| Crystal | Symmetry | Case | Functional | Remark | Result |
|---|---|---|---|---|---|
| monoclinic WAlO₄ | C2/m | shear strain of +3% between the [100] and [010] directions | GGA-PBEsol | - | softest optical mode frequency at q = 0 (negative if unstable) 154.7 cm⁻¹ |
| rhombohedral MgCdZn₃Te₅ | R3m | - | GGA-PBEsol | - | softest optical mode frequency at q = 0 (negative if unstable) 22.20 cm⁻¹ |
| tetragonal MnPtCoNi₅ | P4/mmm | - | r²SCAN | - | softest optical mode frequency at q = 0 (negative if unstable) 121.2 cm⁻¹ |
| tetragonal CaY₂SnO | P4/mmm | - | GGA-PBEsol | - | softest optical mode frequency at q = 0 (negative if unstable) 116.4 cm⁻¹ |
| tetragonal Cu₂InAlS₄ | I4̄2m | ε = -4.5% along [001], all other strain components zero | r²SCAN | - | softest optical mode frequency at q = 0 (negative if unstable) 67.11 cm⁻¹ |
| cubic Co₂Si | Fm3̄m | (001) in-plane biaxial strain of -1% | PET-OMat-S (machine-learned potential) | - | softest optical mode frequency at q = 0 (negative if unstable) 232.6 cm⁻¹ |
| orthorhombic AlB₂P₂As | Imm2 | - | MACE-MPA-0 (machine-learned potential) | - | softest optical mode frequency at q = 0 (negative if unstable) 129.4 cm⁻¹ |
| monoclinic BiSbTe₃ | P2/m | under 1 GPa | PET-OMAD-S+D3(BJ) (machine-learned potential) | - | softest optical mode frequency at q = 0 (negative if unstable) 42.31 cm⁻¹ |
| tetragonal PtPdCuSn | I4̄m2 | - | GGA-PBEsol | - | softest optical mode frequency at q = 0 (negative if unstable) 80.84 cm⁻¹; ab-plane electron-phonon resistivity at 300 K 10.01 μΩ cm; phonon contribution to the c-axis resistivity at 300 K 5.054 μΩ cm; electron-phonon coupling constant λ 0.293; electronic MFP λe (T = 300 K) 16.24 nm |
| cubic CrRu₂Ga | Fm3̄m | - | PET-OMat-S (machine-learned potential) | - | softest optical mode frequency at q = 0 (negative if unstable) 153.5 cm⁻¹ |
| rhombohedral ordered Sc₀.₆Al₀.₄N | R3̄m | (0001) in-plane biaxial strain of +1% | CHGNet 0.3.0+D3(BJ) (machine-learned potential) | - | softest optical mode frequency at q = 0 (negative if unstable) 102.0 cm⁻¹ |
| orthorhombic ZrTaNiSi₃ | Amm2 | - | PET-OMat-S (machine-learned potential) | - | softest optical mode frequency at q = 0 (negative if unstable) 126.8 cm⁻¹ |
| orthorhombic CaMgSeS | Amm2 | ε = -3.6% along [010], all other strain components zero | GGA-PBEsol | - | softest optical mode frequency at q = 0 (negative if unstable) -91.86 cm⁻¹ |
| orthorhombic MgCN₂ | Pnma | under 1.5 GPa | r²SCAN | - | softest optical mode frequency at q = 0 (negative if unstable) 114.6 cm⁻¹; mean κ_lat (T = 300 K) 15.66 W m-1 K-1; lattice thermal conductivity (κxx + κyy + κzz)/3 at 300 K with one isotope per element 16.22 W m-1 K-1 |
| rhombohedral SnZnS₂ | R3m | - | rev-vdW-DF2 | - | softest optical mode frequency at q = 0 (negative if unstable) 40.69 cm⁻¹ |
| orthorhombic ordered Cd₀.₂₅Zn₀.₇₅S | Pmm2 | - | GGA-PBEsol | - | softest optical mode frequency at q = 0 (negative if unstable) 56.88 cm⁻¹; mean κ_lat (T = 300 K) 13.93 W m-1 K-1; lattice thermal conductivity (κxx + κyy + κzz)/3 at 300 K with one isotope per element 14.85 W m-1 K-1 |
| tetragonal ScPt₂Sn | I4/mmm | - | rev-vdW-DF2 | - | softest optical mode frequency at q = 0 (negative if unstable) 35.81 cm⁻¹ |
| cubic Ba₂LuPO₆ | Fm3̄m | (001) in-plane biaxial strain of +1.6% | PET-MAD-S 1.6 (machine-learned potential) | - | softest optical mode frequency at q = 0 (negative if unstable) 140.3 cm⁻¹ |
| orthorhombic HfZrNi₄B₄ | Cmmm | shear strain of +2.4% between the [001] and [010] directions | PET-MAD-S 1.6 (machine-learned potential) | - | softest optical mode frequency at q = 0 (negative if unstable) 135.8 cm⁻¹ |
| cubic Cs₂NaCdF₆ | Fm3̄m | under 4 GPa | r²SCAN | - | softest optical mode frequency at q = 0 (negative if unstable) 79.75 cm⁻¹ |
| cubic K₃BiTe₄ | I4̄3m | - | GGA-PBEsol | - | softest optical mode frequency at q = 0 (negative if unstable) 21.91 cm⁻¹ |
| trigonal K₃LuTa₂O₈ | P3̄m1 | - | SevenNet-0 (machine-learned potential) | - | softest optical mode frequency at q = 0 (negative if unstable) -48.98 cm⁻¹ |
| monoclinic Cs₃RbPd₂Te₄ | C2 | under 2 GPa | r²SCAN | - | softest optical mode frequency at q = 0 (negative if unstable) 34.48 cm⁻¹ |
| hexagonal ordered GaTe₀.₅S₀.₅ | P6₃mc | under 2 GPa | r2SCAN+D3(BJ) | - | softest optical mode frequency at q = 0 (negative if unstable) 24.40 cm⁻¹ |
| cubic ordered Hf₀.₅Zr₀.₅Al₂ | F4̄3m | - | GGA-PBEsol | - | softest optical mode frequency at q = 0 (negative if unstable) 130.2 cm⁻¹ |
| tetragonal TbMn₂B₂ | I4/mmm | - | MACE-MPA-0 (machine-learned potential) | not the ground state | softest optical mode frequency at q = 0 (negative if unstable) 135.7 cm⁻¹ |
| monoclinic Zr₂FeGe | P2₁/m | - | GGA-PBEsol | - | softest optical mode frequency at q = 0 (negative if unstable) 102.5 cm⁻¹ |
| orthorhombic ZrRhAl₂ | Cmcm | - | PET-OMat-S (machine-learned potential) | - | softest optical mode frequency at q = 0 (negative if unstable) 110.2 cm⁻¹ |
| monoclinic Li₂MgSnSe₄ | P2/m | - | PET-OMat-S (machine-learned potential) | - | softest optical mode frequency at q = 0 (negative if unstable) 56.33 cm⁻¹ |
| orthorhombic CoCuPt₈ | Cmmm | - | EAM (force field) | - | softest optical mode frequency at q = 0 (negative if unstable) 65.67 cm⁻¹ |
| tetragonal LaRh₂P₂ | I4/mmm | - | r²SCAN | - | softest optical mode frequency at q = 0 (negative if unstable) 78.41 cm⁻¹ |
| tetragonal YFe₂Ga₂C | P4/mmm | +3% biaxial (001) strain at constant perpendicular cell length | SOGGA | - | softest optical mode frequency at q = 0 (negative if unstable) 124.2 cm⁻¹ |